Computed values

r2SCAN meta-GGA run on Ba2Ni2CuN2 [Cmce] finished: 5p orbital population per Ba atom (occupied states) = 6.0, DOS-weighted average of E − E_F over occupied Ba 5p states = -13.89 eV, 3d orbital population per Ni atom (occupied states) = 8.7, DOS-weighted average of E − E_F over occupied Ni 3d states = -2.13 eV, 3d orbital population per Cu atom (occupied states) = 9.6, DOS-weighted average of E − E_F over occupied Cu 3d states = -3.31 eV
r2SCAN meta-GGA run on hexagonal Mg₃PdGa₃Si₂ [#189] finished: 3p orbital population per Si atom (occupied states) = 3.5, DOS-weighted average of E − E_F over occupied Si 3p states = -3.22 eV
r²SCAN+rVV10 run on C16H15NO3 [P-1] finished: 2p orbital population per C atom (occupied states) = 2.8, normalized first moment of the occupied C 2p projected density of states about the VBM = -5.30 eV, 1s orbital population per H atom (occupied states) = 0.7, normalized first moment of the occupied H 1s projected density of states about the VBM = -5.97 eV, 2p orbital population per O atom (occupied states) = 4.3, normalized first moment of the occupied O 2p projected density of states about the VBM = -4.81 eV
r²SCAN+rVV10 run on Ba2TeBr2 [P-3m1] finished: 4p orbital population per Br atom (occupied states) = 5.8, normalized first moment of the occupied Br 4p projected density of states about the VBM = -2.44 eV
r²SCAN+rVV10 run on orthorhombic InSn₂Te₃ [#71] finished: 5s orbital population per Te atom (occupied states) = 1.7, DOS-weighted average of E − E_F over occupied Te 5s states = -11.56 eV, 5p orbital population per Te atom (occupied states) = 4.3, DOS-weighted average of E − E_F over occupied Te 5p states = -3.12 eV
r2SCAN meta-GGA run on monoclinic CuTa₂Te₄ [#6] finished: 3d orbital population per Cu atom (occupied states) = 9.8, DOS-weighted average of E − E_F over occupied Cu 3d states = -2.74 eV, 5d orbital population per Ta atom (occupied states) = 4.1, DOS-weighted average of E − E_F over occupied Ta 5d states = -2.36 eV, 5s orbital population per Te atom (occupied states) = 1.8, DOS-weighted average of E − E_F over occupied Te 5s states = -11.67 eV
r²SCAN+U run on cubic YMn₃Al₄O₁₂ [#204] finished: 2p orbital population per O atom (occupied states) = 5.1, normalized first moment of the occupied O 2p projected density of states about the VBM = -2.70 eV
r²SCAN+rVV10 run on monoclinic Ta₂Te₂Se [#12] finished: 5d orbital population per Ta atom (occupied states) = 4.1, DOS-weighted average of E − E_F over occupied Ta 5d states = -2.41 eV, 5s orbital population per Te atom (occupied states) = 1.8, DOS-weighted average of E − E_F over occupied Te 5s states = -11.50 eV, 5p orbital population per Te atom (occupied states) = 4.1, DOS-weighted average of E − E_F over occupied Te 5p states = -3.27 eV
r2SCAN meta-GGA run on orthorhombic LaAgZn [#62] finished: 3d orbital population per Zn atom (occupied states) = 9.9, DOS-weighted average of E − E_F over occupied Zn 3d states = -7.34 eV
r2SCAN meta-GGA run on rhombohedral Mg₂InIrO₆ [#146] finished: 2p orbital population per O atom (occupied states) = 5.1, normalized first moment of the occupied O 2p projected density of states about the VBM = -3.63 eV
r²SCAN+rVV10 run on triclinic C₇H₄AsF₇N₄S₃ [#2] finished: 4p orbital population per As atom (occupied states) = 0.9, normalized first moment of the occupied As 4p projected density of states about the VBM = -7.28 eV, 2p orbital population per N atom (occupied states) = 3.4, normalized first moment of the occupied N 2p projected density of states about the VBM = -3.77 eV, 3p orbital population per S atom (occupied states) = 2.7, normalized first moment of the occupied S 3p projected density of states about the VBM = -4.63 eV
r2SCAN meta-GGA run on VNi4Ge [C2/m] finished: 3d orbital population per V atom (occupied states) = 4.0, DOS-weighted average of E − E_F over occupied V 3d states = -2.41 eV, 3d orbital population per Ni atom (occupied states) = 8.9, DOS-weighted average of E − E_F over occupied Ni 3d states = -2.16 eV, 4s orbital population per Ge atom (occupied states) = 1.4, DOS-weighted average of E − E_F over occupied Ge 4s states = -10.26 eV
r2SCAN meta-GGA run on Pd3GeAs [Pmc21] finished: 4d orbital population per Pd atom (occupied states) = 9.2, DOS-weighted average of E − E_F over occupied Pd 4d states = -3.59 eV, 4s orbital population per Ge atom (occupied states) = 1.5, DOS-weighted average of E − E_F over occupied Ge 4s states = -9.16 eV, 4p orbital population per Ge atom (occupied states) = 2.6, DOS-weighted average of E − E_F over occupied Ge 4p states = -4.04 eV
r2SCAN meta-GGA run on Mg5RhPt4 [P4/mmm] finished: 4d orbital population per Rh atom (occupied states) = 8.9, DOS-weighted average of E − E_F over occupied Rh 4d states = -1.84 eV, 5d orbital population per Pt atom (occupied states) = 9.4, DOS-weighted average of E − E_F over occupied Pt 5d states = -3.34 eV
r2SCAN meta-GGA run on Ti6Co5 [Cmmm] finished: 3d orbital population per Ti atom (occupied states) = 2.9, DOS-weighted average of E − E_F over occupied Ti 3d states = -2.20 eV, 3d orbital population per Co atom (occupied states) = 7.8, DOS-weighted average of E − E_F over occupied Co 3d states = -2.59 eV
r2SCAN meta-GGA run on tetragonal Y₂IrGe₂ [#127] finished: 4d orbital population per Y atom (occupied states) = 2.1, DOS-weighted average of E − E_F over occupied Y 4d states = -2.41 eV, 5d orbital population per Ir atom (occupied states) = 8.1, DOS-weighted average of E − E_F over occupied Ir 5d states = -2.57 eV, 4s orbital population per Ge atom (occupied states) = 1.3, DOS-weighted average of E − E_F over occupied Ge 4s states = -9.15 eV